PBEsol+D3 predicts that ordered AlAs0.5Sb0.5 (No. 156) has a volume of 26.0 Å³/atom.

PBEsol gives Sc3AlO6 (scandium aluminum oxide) (No. 146) (remark: doubtful) a hole mass (harmonic mean over directions) of 1.287 m_e.

PBEsol predicts that HfMoTi2O8 (hafnium molybdenum titanium oxide) (No. 65) has a density of states within about 0.4 eV of the Fermi level of 0.325 states/eV per atom, a spin polarisation near the Fermi level of 56.33 % and a largest spin moment on one atom of 1.266 μB.

PBE predicts that LiCuF2 (lithium copper fluoride) (No. 123) (remark: doubtful) has a density of states within about 0.2 eV of the Fermi level of 0.167 states/eV per atom.

PET-MAD-S 1.6 (machine-learned potential) gives a two-dimensional crystal of ordered Zr0.5Ti0.5Se2 (+0.5% biaxial strain in its plane) an energy relative to the unstrained cell of 0.529 meV/atom and a mean in-plane stress, positive in tension of 0.426 N/m.

When NiPt (disordered, Fm-3m) is measured, the saturation moment per atom is 0.25 μB (disordered, vibrating sample magnetometer). PBE gives intermetallic NiPt (No. 44) a magnetic moment of 0.48 μB/atom.

PBEsol predicts that ZnSnPAs (Pmm2) has a computed band gap of 0.00 eV.

PBEsol predicts that Li3AlH6 (R-3) (+3% uniaxial strain along [0001], other dimensions held) has a hole mass (harmonic mean over directions) of 0.942 m_e, an energy relative to the unstrained cell of 1.136 meV/atom and a uniaxial stress, positive in tension of 1.827 GPa.